Simulation summary

formula	space group	case	method	remark	result
monoclinic HfO2	P21/c	N on O's site next to interstitial Li, in its lowest form at each charge	HSE	the pair may not be bound; its two charges lie on unlike sites or axes; not checked against measurements	(+2/0) charge transition level above the VBM at -1.5% hydrostatic volume change 1.442 eV; (+2/0) charge transition level above the VBM at +1.5% hydrostatic volume change 1.478 eV; ε(+2/0) − E$_{VBM}$ at -2% biaxial (001) strain 1.530 eV; defect level E(+2/0) − E$_{v}$, uniaxially stressed along [100] to -1% strain 1.487 eV; defect level E(+2/0) − E$_{v}$, uniaxially stressed along [100] to +1% strain 1.424 eV
4H-SiC	-	Rh substituting for Si, in its lowest form at each charge	HSE	not checked against measurements	(0/-1) charge transition level above the VBM at -1.5% hydrostatic volume change 2.228 eV; (0/-1) charge transition level above the VBM at +1.5% hydrostatic volume change 2.177 eV; ε(0/-1) − E$_{VBM}$ at -2% biaxial (001) strain 2.246 eV; ε(0/-1) − E$_{VBM}$ at +2% biaxial (001) strain 1.946 eV; (0/-1) charge transition level above the VBM at -1% strain under uniaxial stress along [100], most favorable defect orientation 2.122 eV; (0/-1) charge transition level above the VBM at +1% strain under uniaxial stress along [100], most favorable defect orientation 2.097 eV
AlN	-	interstitial N next to interstitial N, in its lowest form at each charge	HSE	not checked against measurements	(+2/+1) charge transition level above the VBM at -1.5% hydrostatic volume change 2.099 eV; (+2/+1) charge transition level above the VBM at +1.5% hydrostatic volume change 2.102 eV; ε(+2/+1) − E$_{VBM}$ at -2% biaxial (001) strain 2.276 eV; ε(+2/+1) − E$_{VBM}$ at +2% biaxial (001) strain 1.913 eV; (+2/+1) charge transition level above the VBM at -1% strain under uniaxial stress along [100], most favorable defect orientation 2.098 eV; (+2/+1) charge transition level above the VBM at +1% strain under uniaxial stress along [100], most favorable defect orientation 2.038 eV
Si	-	C–vacancy pair, in its lowest form at each charge	HSE	the spin is unsure	(+1/0) charge transition level above the VBM at -1.5% hydrostatic volume change 0.159 eV; (+1/0) charge transition level above the VBM at +1.5% hydrostatic volume change 0.265 eV; thermodynamic transition level +1/0 above the valence band edge for +2% biaxial strain on (001), in the most stable defect orientation 0.061 eV; (+1/0) charge transition level above the VBM at +1% strain under uniaxial stress along [110], most favorable defect orientation 0.184 eV